Calculated properties

| formula | case | method | remark | result |
|---|---|---|---|---|
| monoclinic HfO2 | magnesium incorporated on the hafnium sublattice next to an oxygen monovacancy, O site type: 4 × Hf at mean 2.20 Å, spin polarization 1 μB at q = -1 and 0 μB at q = -2, metastable minimum used for q = -1 | r²SCAN | the host also self-traps holes; such values missed their lab check | luminescence band width at 0 K for capture of a hole by the defect with charge -2 0.48 eV |
| vitreous Zr2Al2O7 | reaction Zr-O + NH3 → Zr-NH2 + H-O of one molecule with one Zr-O bond, barrier top at a typical 2.17 Å bond, attacked Zr 8-fold coordinated by O, leaving O bound to 1 Al and 2 Zr at 97° and 112° to the bond | r2SCAN+rVV10 | a learned potential made the glass; other bonds change too; the attacked bond doesn't fully break | partial-Hessian imaginary frequency (remaining host atoms fixed) 421 cm^-1; Zr–O distance for the scissile bond (attacked to departing atom) 2.73 Å; d(Zr–N) between the attacked atom and the N from the molecule 2.16 Å; interatomic distance between the reacting molecule's N and the migrating H 1.80 Å; separation between the departing oxygen and the hydrogen being transferred 0.97 Å |
| H–Ge(111) (one H on each surface Ge) | ordered monolayer of the alkene C8H8 (Ge-H* + R-CH=CH2 → Ge-CH2CH2R*, R = phenyl), molecules packed at 3.61 per nm², 2 to a cell | rev-vdW-DF2 | not checked against measurements | monolayer formation energy per molecule from the uncoated substrate and the vapor (negative values favorable) -1.54 eV; area-normalized reaction energy with respect to the uncoated substrate and the vapor (negative values favorable) -5.6 eV/nm² |
| Ga-Zn-O in the amorphous phase (Ga:Zn at. ratio 5:1) | O atom (bonded to 3 Ga; 2.85 Å from the defect) at an O vacancy holding one H (charge +1; as H on metal; the missing O was bonded to 3 Ga; nearest metals Ga at 1.7 Å, Ga at 2.7 Å, Ga at 2.8 Å, Ga at 3.1 Å and Ga at 3.4 Å) | r²SCAN | such values missed their lab check; a learned potential made the glass | ¹⁷O NMR quadrupolar coupling parameter C_Q 6.44 MHz; EFG asymmetry parameter η 0.31 |